Simulation summary

When Co₂O₅P [I4₁/amd] is calculated with r2SCAN+U (remark: the magnetic order is undecided), the magnetic moment is 0.25 μB/atom.

When 3R-MoTe2 [R3m] is calculated with r2SCAN+rVV10, the magnetic moment is 0.00 μB/atom.

When Rb₂KScB₂O₆ [P3̄m1] is calculated with r²SCAN, the magnetic moment is 0.00 μB/atom.

We ran r2SCAN+U on MoFeMn₂O₆ [P1] and found that its magnetic moment is 0.00 μB/atom.

We ran r2SCAN+U+rVV10 on MnCl2 [Pbcn] and found that its magnetic moment is 0.00 μB/atom.

When AuKO₂ [Cmcm] is calculated with GGA-PBE, the magnetic moment is 0.00 μB/atom.

We ran r²SCAN on CaAg2GeS4 [Pmn21] and found that its magnetic moment is 0.00 μB/atom.

When Al₃ScLa₂ [P6₃/mmc] is calculated with r²SCAN, the magnetic moment is 0.00 μB/atom.

We ran r2SCAN+U on Fe₂LiSbO₆ [Pnn2] and found that its magnetic moment is 0.00 μB/atom.

When Rh₆ScP₄ [P6̄m2] is calculated with r²SCAN, the magnetic moment is 0.00 μB/atom.

We ran r²SCAN on NiAgBa₂O₄ [Cmmm] and found that its magnetic moment is 0.00 μB/atom.

When SnCrRh₂ [Fm3̄m] is calculated with r²SCAN, the magnetic moment is 1.02 μB/atom.

We ran r2SCAN+U on AgCrO4 [C2/c] and found that its magnetic moment is 0.00 μB/atom.

When ordered Ba₀.₅Sr₀.₂₅Ca₀.₂₅O [P3̄m1] is calculated with HSEsol, the magnetic moment is 0.00 μB/atom.

We ran r2SCAN+U+rVV10 on RaMnO₄B [P2₁/m] (remark: the magnetic order is undecided) and found that its magnetic moment is 0.57 μB/atom.

We ran r2SCAN+U on NiBO3 [Cmcm] and found that its magnetic moment is 0.00 μB/atom.

We ran r2SCANh on BeMgS₂ [P3m1] and found that its magnetic moment is 0.00 μB/atom.

When Bi2TaO5Br [C2/m] is calculated with r2SCANh, the magnetic moment is 0.00 μB/atom.

When LiBiCu2F8 [I422] is calculated with r²SCAN, the magnetic moment is 0.00 μB/atom.

When CuPrSe₂ [P2₁/c] is calculated with r2SCANh (remark: 4f moments left out), the magnetic moment is 0.00 μB/atom.

When orthorhombic RuB₂ is calculated with r2SCAN+rVV10, the magnetic moment is 0.00 μB/atom.

When Cu₂Sr [I4₁/amd] is calculated with r²SCAN, the magnetic moment is 0.00 μB/atom.

When tetragonal BiOCl [P4/nmm] is calculated with optB86b-vdW, the magnetic moment is 0.00 μB/atom.

When SnHfBa₂O₆ [Fm3̄m] is calculated with r²SCAN, the magnetic moment is 0.00 μB/atom.

When Sr2MnFeO5 [P4/mmm] is calculated with r²SCAN (remark: the magnetic order is undecided), the magnetic moment is 0.00 μB/atom.

When Tl₃BO₃ [P6₃/m] is calculated with GGA-PBE, the magnetic moment is 0.00 μB/atom.

When Mn₅Ge₂P [Cmcm] is calculated with r²SCAN (remark: the magnetic order is undecided), the magnetic moment is 1.85 μB/atom.

We ran r²SCAN on Mn₃YO₅ [P2₁/m] and found that its magnetic moment is 0.00 μB/atom.

We ran r²SCAN on ZrTa5B6C4 [R-3m] and found that its magnetic moment is 0.00 μB/atom.

When BiCuSe2 [R-3m] is calculated with r²SCAN, the magnetic moment is 0.00 μB/atom.

We ran r2SCAN+rVV10 on Mn2CrTi2N5 [R3m] and found that its magnetic moment is 0.00 μB/atom.

We ran r2SCAN+D4 on H₂S [Pbcm] and found that its magnetic moment is 0.00 μB/atom.